Computed values

| compound | space group | case | method | remark | result |
|---|---|---|---|---|---|
| aqueous cleavage of the Zn-O bond of Zn(OH)(H2O)2-OSn(OH)3 (a cluster model of an oxide of In, Ga, Zn or Sn, such as IGZO or ITO) by acid hydrolysis with H3O⁺ | - | with 3 extra water molecules treated explicitly, 1 mol L⁻¹ etchant, via hydrolysis | r²SCAN-D4/SMD//B3LYP-D4 | this method missed its lab check; the change with temperature is unreliable; a structure keeps a stray imaginary mode; the metal has fewer neighbors than in many solids, so may react far more easily than its film; the metal may hold too few waters; ωB97M-V's barriers on metals are below measured ones; forms with a further bridge, which can be much lower, were left out | log10 of the reaction rate per bond in 1/s from the Eyring equation at 80 °C with 1 M etchant 7.9; log10 of the reaction rate per bond in 1/s from the Eyring equation at 160 °C with 1 M etchant 8.5 |
| the gas-phase dissociative ionization e⁻ + PtCl3 → PtCl2⁺ + Cl + 2 e⁻ | - | - | r²SCAN-D4//ωB97X-D3(BJ) | not checked against measurements | 0 K thermochemical limit for the reaction 12.44 eV |
| amorphous Si3N4 film surface with NH2 and NH site densities of 4.3 and 4.3 nm⁻², respectively | - | reaction [C2H3O2]* + WF6 → F* + [C2H3O2]WF5 at a full inhibitor layer of acetic acid (bound by AcOH + NH2* → C2H3O2* + NH3; 4.3 per nm²), in-plane cell area 1.16 nm² | rev-vdW-DF2//r²SCAN+rVV10 | not checked against measurements; its edge-sharing tetrahedra may be unusually reactive; one patch of a glass that a learned potential made; the slab has a lower form | overall reaction energy, separated reactants to separated products 0.07 eV |
| dissociative ionization of gas-phase TiCl2Br2 by electron impact to give TiClBr2⁺ + Cl + 2e⁻ | - | - | r²SCAN-D4//ωB97X-D3(BJ) | not checked against measurements | 0 K thermochemical limit for the reaction 12.62 eV |
| strontium- and silicon-codoped wurtzite GaN, with 4.17% and 4.17% of cation sites occupied, respectively | - | fully relaxed, single Ga44Sr2Si2N48 SQS | HSE | not checked against measurements | basal-plane static dielectric constant at fixed strain 9.60; εzz (static, z ∥ c) at constant strain 10.66 |
| SiBrCl3(ads) → SiCl3(ads) + Br(ads) on Si-terminated C54-phase TiSi2(111) | - | - | rev-vdW-DF2 | - | Si-Br bond length in the transition state (breaking bond) 2.44 Å; ν‡ (magnitude of the imaginary frequency, fixed slab) 78 cm^-1; net Bader charge of the adsorbate at the transition state -0.33 e; ΔE_ZPE‡ for the forward reaction -0.03 eV |
| a-In–Ga–Zn–O with cation ratio In:Ga:Zn = 1:2:1 | - | O atom (bonded to 2 Ga and 1 Zn; 3.30 Å from the defect) at an O vacancy (charge 0; the missing O was bonded to 3 Ga; nearest metals Ga at 1.5 Å, Ga at 1.7 Å, Ga at 2.6 Å, Ga at 3.4 Å and Zn at 3.4 Å) | LAK on r²SCAN geometries | such values missed their lab check; a learned potential made the glass | ¹⁷O quadrupole coupling constant (C_Q) 3.13 MHz |
| SiH4* → SiH3* + H* on Rh(111) precovered with 4.0 Cl/nm² | - | slab cell with a surface area of 1.01 nm² | harmonic transition-state theory on rev-vdW-DF2 | this method missed its lab check on clean surfaces' barriers; an adsorbed state may be short-lived; it may split as it lands; no saddle was found on the path; further bonds break past the saddle | lg(k_fwd/s⁻¹) at 200 °C 12.3; lg(k_fwd/s⁻¹) at 300 °C 12.5; lg(k_fwd/s⁻¹) at 400 °C 12.6 |
| SiO2 | P3121, No. 152 | α-quartz phase, tensile loading in the [10-11] direction, remaining stresses relaxed to zero | RPBE | the indices depend on the axes' setting, which may be turned 180° about c from the usual one | true tensile stress σ at ε = 1% 0.85 GPa; true tensile stress σ at ε = 2.5% 2.28 GPa; true tensile stress σ at ε = 3.8% 4.00 GPa; true tensile stress σ at ε = 5% 5.92 GPa; true tensile stress σ at ε = 7.5% 10.2 GPa; true tensile stress σ at ε = 10% 14.9 GPa |
| gaseous Ru(hfac)2(CO)2 | - | 10 Pa in 100 Pa of N2, hfac: hexafluoroacetylacetonate | unimolecular rate theory on PBE0-D3(BJ) | the same calculation in ωB97M-V missed its lab check on main-group rates | log10 of the upper limit to the total single-step unimolecular decomposition rate in s⁻¹ at 100 °C -7.0; log10 of the upper limit to the total single-step unimolecular decomposition rate in s⁻¹ at 200 °C -1.7; log10 of the upper limit to the total single-step unimolecular decomposition rate in s⁻¹ at 300 °C 1.7; log10 of the upper limit to the total single-step unimolecular decomposition rate in s⁻¹ at 400 °C 4.1; temperature for an upper-limit total one-step unimolecular decomposition rate of 0.01 s⁻¹ 195 °C |
| zinc-blende BP | F-43m, No. 216 | Be atom occupying a B lattice site, 1E20 defects/cc, defect charge -1, free-carrier scattering off | r²SCAN + T-matrix and Boltzmann transport | this method missed its lab check on dopants that give free carriers | mode-averaged phonon scattering rate at 1.5 THz due solely to defect-induced mass disorder 0.00011 ns⁻¹; mode-averaged phonon scattering rate at 2 THz due solely to defect-induced mass disorder 0.00037 ns⁻¹; mode-averaged phonon scattering rate at 3 THz due solely to defect-induced mass disorder 0.0019 ns⁻¹; mode-averaged phonon scattering rate at 4 THz due solely to defect-induced mass disorder 0.0064 ns⁻¹; mode-averaged phonon scattering rate at 6 THz due solely to defect-induced mass disorder 0.043 ns⁻¹; mode-averaged phonon scattering rate at 8 THz due solely to defect-induced mass disorder 0.19 ns⁻¹ |
| Cu | Fm-3m, No. 225 | freestanding 4.95 nm (111) film, d = 24 ML, current parallel to [1-21], T = 300 K | PBEsol on rescaled r²SCAN geometries | not checked against measurements | width-normalised ballistic conductance for a chemical potential shift of -0.2 eV 68.3 G₀/nm; width-normalised ballistic conductance for a chemical potential shift of -0.1 eV 68.6 G₀/nm; width-normalised ballistic conductance for a chemical potential shift of +0.1 eV 69.4 G₀/nm; width-normalised ballistic conductance for a chemical potential shift of +0.2 eV 69.4 G₀/nm |
| otherwise hydrogen-passivated GaN(0001) with an in-plane strain of −3.0% | - | reaction CH3* + H* → CH4(g) (recombinative desorption) at two neighbouring top atoms (Ga-CH3 and Ga-H), fractional H surface coverage 0.75, slab supercell with 0.99 nm² surface area per side | RPBE//r²SCAN+rVV10 | not checked against measurements | ΔE_rxn (separated products) 1.40 eV; reaction energy, final state = products on the surface before desorption 1.75 eV; desorption energy of the gaseous product -0.35 eV |
| Al2O3 in the amorphous state | - | reaction Al-O + HBr → Al-Br + H-O of one molecule with one Al-O bond, breaking one 1.72 Å bond picked to give a low-energy product, where the target Al has 4 bonds to O and the outgoing O has 3 to Al, the breaking one meeting the others at 127° and 148° | PBE0-D3(BJ) on r²SCAN+rVV10 geometries | a learned potential made the glass | calculated Eg (Γ point, unreacted cell without the molecule) 6.23 eV |
| the gas-phase reaction Zr(CF3)(OMe)3 → Zr(CF3)(OMe)2 + OMe | - | - | a collision-limit estimate on ωB97M-V//PBE0-D3(BJ) | not checked against measurements; a species has a lower, rearranged form | log10 of the upper-bound first-order rate constant (s⁻¹) in the high-pressure limit at 200 °C -32.7; log10 of the upper-bound first-order rate constant (s⁻¹) in the high-pressure limit at 300 °C -23.6; log10 of the upper-bound first-order rate constant (s⁻¹) in the high-pressure limit at 400 °C -17.1 |
| w-AlN:(Mg,O) with Mg substituting 8.33% of cations and O substituting 8.33% of anions | - | fully relaxed, single Al44Mg4N44O4 SQS | r²SCAN | the same calculation in r2SCAN+rVV10 missed its lab check | kt^2 7.7 % |
| gas-phase reaction Mg(SiH3)2⁻ → Mg(SiH3)⁻ + SiH3 | - | - | ωB97M-V//ωB97X-D3(BJ) | not checked against measurements | 0 K dissociation energy 1.98 eV |
| the reactant complex of the gas-phase ligand exchange Ru(EtCp)2 + AlH3 → RuH(EtCp) + AlH2(EtCp) | - | singlet | ωB97X-D3(BJ) | - | Ru-C bond length (bond that breaks during the reaction) 2.15 Å; Mayer bond order of the Ru–C bond broken in the reaction 2.30; Al-H bond length (bond that breaks during the reaction) 1.59 Å; Mayer bond order of the Al–H bond broken in the reaction 0.96; Ru–H separation for the bond created by the reaction 4.68 Å; MBO of the Ru–H bond that forms in the reaction 0.00 |
| initially bare monoclinic HfO2 (-111) surface after exchanging 3.1 O nm⁻² for 2 Br apiece | - | reaction O(surface) + 2 HBr(g) → 2 Br(surface) + H2O(g), 1.31 nm² slab cell | RPA@PBEsol//r²SCAN+rVV10 | not checked against measurements | average reaction energy from zero to this coverage -1.68 eV |
| gas-phase dissociation CH2OMe → HCHO + CH3 | - | parent molecule: methoxymethyl radical | PBE0-D3(BJ)//ωB97X-D3(BJ) | not checked against measurements | ΔE_diss(0 K) 0.51 eV |
| isolated Bi adatom on H-terminated Si(100)-(2×1) (one H per dimer atom) | - | unreacted with the surface | rev-vdW-DF2 | the same calculation in r2SCAN+rVV10 missed its lab check; rests on an intact structure that is metastable against reacting with the surface | adsorption energy relative to the isolated gas-phase atom (positive = exothermic) 0.30 eV |
| AlH3Br(a) → AlH3(a) + Br(a) on the Mo(110) facet | - | - | r²SCAN+rVV10//rev-vdW-DF2 | the same calculation in rev-vdW-DF2 missed its lab check; a bond is so stretched that an adsorbate may be little more than its pieces; no saddle, as the path falls straight to the products; further bonds break past the saddle | Ea along the proposed path (from the adsorbed reactant) 0.14 eV |
| the reaction SiBr2* → SiBr* + Br* on Si-terminated tetragonal MoSi2(112) | - | - | harmonic transition-state theory on r²SCAN+rVV10//rev-vdW-DF2 | the same calculation in rev-vdW-DF2 missed its lab check on barriers | lg(k_fwd/s⁻¹) at 200 °C 10.1; lg(k_fwd/s⁻¹) at 300 °C 10.5; lg(k_fwd/s⁻¹) at 400 °C 10.7; log10 γ at 300 °C, γ = reaction probability per gas-surface collision 0.0 |
| a-In–Ga–Zn–O with cation ratio In:Ga:Zn = 2:1:3 | - | O atom (bonded to 2 In and 1 Ga; 3.31 Å from the defect) at interstitial H (charge -1; as a hydroxyl; nearest metals Zn at 2.4 Å, Zn at 2.5 Å, In at 2.6 Å, In at 2.6 Å and In at 2.7 Å) | HSE06 on r²SCAN geometries | such values missed their lab check; a learned potential made the glass; metals trap two of the electrons, and in HSE06 such forms are almost never as stable as charge +1; includes a lasting rearrangement of the glass | ¹⁷O quadrupole coupling constant (C_Q) 5.01 MHz |